First-principles data

At the r2SCAN level, Ta diffusion along the (21-31) twin boundary in hcp Ru (remark: this method missed its lab check) shows a segregation energy from the Ru lattice interior, most stable bulk site as reference (negative = stable segregation) of -0.58 eV.